crystal & space group & theory & shear modulus [GPa] & Young's modulus (Y) [GPa] \\
\hline
CaMgSn2Sb4 & R-3m & r²SCAN+rVV10 & 17 & 46 \\
AgCuO2 & P63/mmc & r²SCAN+U & 40 & 111 \\
Pd5CuHg3 & I4mm & r²SCAN & 40 & 109 \\
ordered In0.75Al0.25As & P-43m & r²SCAN+rVV10 & 32 & 82 \\